First-principles data

B3LYP-D4/C-PCM with 12 explicit outer waters predicts that aqueous-phase [Ru(C₂H₃O₂)₂(H₂O)₄]+ (octahedral, doublet, ligand bound by 2 carboxyl O; ligand, in any protonation state: acetate) has a mean ruthenium–carboxyl oxygen bond length of 2.035 Å, a d_avg(Ru–OH₂) of 2.066 Å, a number of solute–outer water hydrogen bonds with the solute as donor of 6 and a number of H-bonds accepted from outer-shell waters of 3.
B3LYP-D4/C-PCM with 12 explicit outer waters gives aqueous-phase [Ru(C₅H₁₀NO₂S)(H₂O)₃]2+ (octahedral, doublet, ligand bound by 1 amine N, 1 carboxyl O and 1 thioether S; ligand, in any protonation state: L-methioninate) a mean ruthenium–carboxyl oxygen bond length of 2.018 Å, a mean ruthenium–amine nitrogen bond length of 2.079 Å, a mean bond length from Ru to the ligand's thioether S of 2.352 Å, a d_avg(Ru–OH₂) of 2.086 Å, a number of solute–outer water hydrogen bonds with the solute as donor of 8 and a number of H-bonds accepted from outer-shell waters of 2.